initially bare hexagonal La2O3(0001), after adsorbing 11.6 HF per nm², 1.20 nm² cell
functional: r2SCAN+rVV10
remark: a rebuilt layer, which a real surface needn't reach
average Bader charge before modification on lifted surface La bonded to 4 added F: 2.09 e
Bader charge after modification (mean), lifted surface La bonded to 4 added F: 2.31 e
avg. La–O backbond length, pre-modification (only bonds left intact, raised surface La with 4 added F attached): 2.471 Å
avg. La–O backbond length, post-modification (intact bonds only, raised surface La with 4 added F attached): 2.579 Å

TS2 (aqueous Si–Ge cleavage by OH⁻, Si(OH)F2-GeH3 cluster model of SiGe), 3 further explicit waters, etchant at 1 mol/L, associative path; at this point: Si-Ge breaks
functional: B3LYP-D4/C-PCM
distance between the central Si and the leaving Ge: 3.123 Å
imaginary-mode frequency ν_i (magnitude): 116 cm⁻¹

gaseous WF4(NH2), name: amidotetrafluorotungsten
functional: binary-encounter-Bethe (BEB) theory on G0W0 levels//ωB97X-D3(BJ)
remark: not checked against measurements
Maxwellian-averaged ionization rate coefficient at an electron temperature of 2 eV: 1.3e-16 m³/s
Maxwellian-averaged ionization rate coefficient at an electron temperature of 3 eV: 1.1e-15 m³/s
Maxwellian-averaged ionization rate coefficient at an electron temperature of 5 eV: 9.1e-15 m³/s
Maxwellian-averaged ionization rate coefficient at an electron temperature of 10 eV: 5.9e-14 m³/s

Pt(111) (clean surface), C atom (in C6H5CoO; bonded to H, 2 C and Co; one of 5 alike) of the adsorbed product of the step CoCp(CO)2 → Co(C5H5)(CO)* + CO*, coverage = 0.94/nm2
functional: r2SCAN ΔSCF on r2SCAN+rVV10 geometries
remark: not checked against measurements; not fully relaxed in its magnetic state; the product may have lower forms
core-level C 1s binding-energy shift (relative to C bonded to H, 2 C and Co in gaseous CoCp(CO)2, after adding the adsorbate-free surface's work function): -1.02 eV
initial-state part of the C 1s shift (relative to C bonded to H, 2 C and Co in gaseous CoCp(CO)2, after adding the adsorbate-free surface's work function): 1.41 eV
final-state (screening) part of the C 1s shift (relative to C bonded to H, 2 C and Co in gaseous CoCp(CO)2, after adding the adsorbate-free surface's work function): -2.43 eV